crystal, symmetry, case, method, remark, formation energy per atom [eV/atom]
PdNi6Au3Sn2, P-3m1, -, PBEsol, -, -0.10
niobium sulfide (Nb₂S₅), Pnma, -, PBEsol, -, -0.74
W₂V₃C₂N₃, R3m, -, PBEsol, -, -0.52
Sc₄CAs₂, I4/mmm, -, r2SCAN+SOC, -, -1.14
intermetallic Ca₂RuPdZn, Imm2, -, vdW-DF2, doubtful: it includes the strain energy of another functional's geometry, -0.50
C₁₀H₅ClO₃, P-1, -, rVV10, -, -0.32
intermetallic TaW₅, C2/m, -, PET-OMAD-S (machine-learned potential), -, -0.05
intermetallic PtCo₃Ga₄, R3, "spin-polarized, FM", PBEsol, -, -0.34
Mo₂SnSe₄Te₂, P3m1, -, rev-vdW-DF2, -, -0.27
intermetallic NbAu₃Zn₂, P4/mmm, -, PET-OMat-S (machine-learned potential), -, -0.20
intermetallic TiPt₇, P-6m2, -, HSE06, -, -0.46
SnCd₄SiO₈, P2/m, -, SOGGA11, doubtful: it includes the strain energy of another functional's geometry, -1.12